First-principles data

r²SCAN+rVV10 with HSE06 band edges gives P-3m1 MgBr2(0001) on P63/mmc BN(0001) a valence band offset (MgBr2 relative to BN) of -1.14 eV and a conduction band offset (MgBr2 relative to BN) of -1.20 eV.
r²SCAN+rVV10 with HSE06 band edges gives BaTiO3(11-20) [R3m] grown on AlInP2(100) [P-4m2] [zincblende (110)], coincidence cell 3 a valence band offset (BaTiO3 relative to AlInP2) of -3.06 eV and a conduction band offset (BaTiO3 relative to AlInP2) of -1.58 eV.
r²SCAN+rVV10 with HSE06 band edges predicts that MoO3(100) [Pnma] grown on Ba3In2O6(001) [I4/mmm] has a valence band offset (MoO3 relative to Ba3In2O6) of -1.84 eV and a conduction band offset (MoO3 relative to Ba3In2O6) of -0.751 eV.
r²SCAN+rVV10 with HSE06 band edges gives RbF(100) [Fm-3m] grown on SrSe(100) [Fm-3m] a valence band offset (RbF relative to SrSe) of -4.88 eV and a conduction band offset (RbF relative to SrSe) of -0.0762 eV.
r²SCAN+rVV10 with HSE06 band edges predicts that AlInP2(100) [P-4m2] [zincblende (110)] grown on ZnSe(110) [F-43m] has a valence band offset (AlInP2 relative to ZnSe) of 0.386 eV and a conduction band offset (AlInP2 relative to ZnSe) of 0.231 eV.
r²SCAN+rVV10 with HSE06 band edges gives CdTe(110) [F-43m] grown on YVO4(100) [I41/amd] a valence band offset (CdTe relative to YVO4) of 3.23 eV and a conduction band offset (CdTe relative to YVO4) of 0.0721 eV.
r²SCAN+rVV10 with HSE06 band edges gives Si3Ge(112) [P-4m2] [diamond structure (110)] grown on SrTiO3(110) [Pm-3m] a valence band offset (Si3Ge relative to SrTiO3) of 3.20 eV and a conduction band offset (Si3Ge relative to SrTiO3) of 0.690 eV.
r²SCAN+rVV10 with HSE06 band edges predicts that ZnS(110) [F-43m] grown on Ca2Ga2O5(010) [Ima2] has a valence band offset (ZnS relative to Ca2Ga2O5) of 1.18 eV and a conduction band offset (ZnS relative to Ca2Ga2O5) of 0.582 eV.
r²SCAN+rVV10 with HSE06 band edges predicts that YSF(10-10) [P63/mmc] grown on SrTiO3(110) [Pm-3m] has a valence band offset (YSF relative to SrTiO3) of 1.91 eV and a conduction band offset (YSF relative to SrTiO3) of 2.10 eV.
r²SCAN+rVV10 with HSE06 band edges gives P42/nmc ZrO2(101) on R-3 YI3(0001) a valence band offset (ZrO2 relative to YI3) of -0.919 eV and a conduction band offset (ZrO2 relative to YI3) of 1.39 eV.
r²SCAN+rVV10 with HSE06 band edges predicts that ZnSiAs2(100) [I-42d] grown on Ca3Ti2O7(100) [Cmc21], coincidence cell 2 has a valence band offset (ZnSiAs2 relative to Ca3Ti2O7) of 2.41 eV and a conduction band offset (ZnSiAs2 relative to Ca3Ti2O7) of 0.0681 eV.
r²SCAN+rVV10 with HSE06 band edges predicts that AlF3(0001) [R-3c] grown on Al2O3(0001) [R-3c], coincidence cell 2 has a valence band offset (AlF3 relative to Al2O3) of -4.72 eV and a conduction band offset (AlF3 relative to Al2O3) of -2.17 eV.
r²SCAN+rVV10 with HSE06 band edges gives RbDyO2(10-14) [R-3m] grown on CuGaS2(110) [I-42d] (remark: 4f levels left out) a valence band offset (RbDyO2 relative to CuGaS2) of -0.863 eV and a conduction band offset (RbDyO2 relative to CuGaS2) of 1.99 eV.
r²SCAN+rVV10 with HSE06 band edges predicts that Pnma Ca2SiO4(010) on R-3m RbTbSe2(10-14), fit 2 (remark: 4f levels left out) has a valence band offset (Ca2SiO4 relative to RbTbSe2) of -2.25 eV and a conduction band offset (Ca2SiO4 relative to RbTbSe2) of 1.14 eV.
r²SCAN+rVV10 with HSE06 band edges gives P-3m1 MgBe2N2(10-11) on F-43m GaAs(100) a valence band offset (MgBe2N2 relative to GaAs) of -1.18 eV and a conduction band offset (MgBe2N2 relative to GaAs) of 2.94 eV.
r²SCAN+rVV10 with HSE06 band edges gives CdSe(10-10) [P63mc] grown on Al2TiO5(011) [Cmcm] a valence band offset (CdSe relative to Al2TiO5) of 1.96 eV and a conduction band offset (CdSe relative to Al2TiO5) of -1.30 eV.
r²SCAN+rVV10 with HSE06 band edges predicts that InNbO4(110) [P2/c] grown on PbSe(110) [Fm-3m] has a valence band offset (InNbO4 relative to PbSe) of -3.34 eV and a conduction band offset (InNbO4 relative to PbSe) of 1.22 eV.
r²SCAN+rVV10 with HSE06 band edges gives Te4O9(0001) [R-3] grown on HfS2(0001) [P-3m1] a valence band offset (Te4O9 relative to HfS2) of -0.650 eV and a conduction band offset (Te4O9 relative to HfS2) of 1.12 eV.
r²SCAN+rVV10 with HSE06 band edges gives AgScSe2(10-10) [P-3m1] grown on TlInSe2(110) [I4/mcm] a valence band offset (AgScSe2 relative to TlInSe2) of -0.191 eV and a conduction band offset (AgScSe2 relative to TlInSe2) of 0.212 eV.
r²SCAN+rVV10 with HSE06 band edges gives BaCu4S3(011) [Cmcm] grown on LaOF(100) [P4/nmm] a valence band offset (BaCu4S3 relative to LaOF) of 3.10 eV and a conduction band offset (BaCu4S3 relative to LaOF) of -2.42 eV.
r²SCAN+rVV10 with HSE06 band edges predicts that R-3m SrNiF6(10-10) on Fm-3m KBr(110) has a valence band offset (SrNiF6 relative to KBr) of -3.15 eV and a conduction band offset (SrNiF6 relative to KBr) of -4.83 eV.
r²SCAN+rVV10 with HSE06 band edges predicts that RbLaSe2(0001) [R-3m] grown on SbI3(0001) [R-3] has a valence band offset (RbLaSe2 relative to SbI3) of 2.08 eV and a conduction band offset (RbLaSe2 relative to SbI3) of 2.77 eV.
r²SCAN+rVV10 with HSE06 band edges predicts that SiS2(010) [Ibam] grown on Si(110) [Fd-3m], coincidence cell 3 has a valence band offset (SiS2 relative to Si) of -1.87 eV and a conduction band offset (SiS2 relative to Si) of 0.895 eV.
r²SCAN+rVV10 with HSE06 band edges predicts that Sm2O2S(01-11) [P-3m1] grown on SrNb6O16(010) [Amm2] (remark: 4f levels left out) has a valence band offset (Sm2O2S relative to SrNb6O16) of 1.56 eV and a conduction band offset (Sm2O2S relative to SrNb6O16) of 2.35 eV.